Formula; Case; Functional; Remark; Quadrupole coupling C_Q of ¹¹⁵In [MHz]
a-InGaZnO4 (low density, 5.24 g/cc); In atom (bonded to 6 O at 2.05 to 2.34 Å), defect-free, quenched sample 5; HSE06 on r2SCAN geometries; "such values missed their lab check, which had only other elements; a learned potential made the glass"; -302
amorphous oxide with a metal composition of In:Ga:Zn = 10:1:1; "In atom (bonded to 5 O; to 6 O without the defect; 2.55 Å from the defect) at interstitial H (charge -1; as a hydroxyl; nearest metals In at 2.6 Å, In at 2.6 Å, In at 2.8 Å, In at 2.9 Å and In at 3.0 Å)"; HSE06 on r2SCAN geometries; "such values missed their lab check, which had only other elements; a learned potential made the glass; it may ionize in a larger cell; metals trap two of the electrons, and in HSE06 such forms are almost never as stable as charge +1; includes a lasting rearrangement of the glass"; -146